Simulation summary

We ran DFT (r2SCAN) on SmCu4Hg (space group F-43m) and found that its bulk elastic modulus is 115 GPa.

When TaAsTe (space group Immm) is calculated with r2SCAN+rVV10, the bulk elastic modulus is 109 GPa.

We ran r2SCAN+U on Li3FeO3 (space group Pnma) and found that its bulk elastic modulus is 81 GPa.

When Zn3MnS4 (space group I-42m) is calculated with r2SCAN+rVV10, the bulk elastic modulus is 76 GPa.

We ran DFT (r2SCAN) on BaAg2O2 (space group P-3m1) and found that its bulk elastic modulus is 85 GPa.

When AgGaAl4S8 (space group P-42m) is calculated with DFT (r2SCAN), the bulk elastic modulus is 44 GPa.

We ran r2SCAN+rVV10 on Rb2CrF5 (space group Pnma) and found that its bulk elastic modulus is 43 GPa.

We ran r2SCAN+rVV10 on Zn2(BO3)(OH) (space group P21) and found that its bulk elastic modulus is 36 GPa.

When Ag3V4O12 (space group C2) is calculated with r2SCAN+U, the bulk elastic modulus is 54 GPa.

We ran DFT (r2SCAN) on Ag2BeGeSe4 (space group I-4) and found that its bulk elastic modulus is 59 GPa.

We ran DFT (r2SCAN) on orthorhombic Pt3Si and found that its bulk elastic modulus is 221 GPa.

We ran DFT (r2SCAN) on CaRh3B2 (space group P6/mmm) and found that its bulk elastic modulus is 207 GPa.

When half-Heusler LiZnAs (space group F-43m) is calculated with DFT (r2SCAN), the bulk elastic modulus is 61 GPa.

When Ca2Zn7Al (space group P-4m2) is calculated with DFT (r2SCAN), the bulk elastic modulus is 64 GPa.

We ran DFT (r2SCAN) on Rb2Te (space group P63/mmc) and found that its bulk elastic modulus is 14 GPa.

We ran DFT (r2SCAN) on Ca4AsI5 (space group C2/m) and found that its bulk elastic modulus is 20 GPa.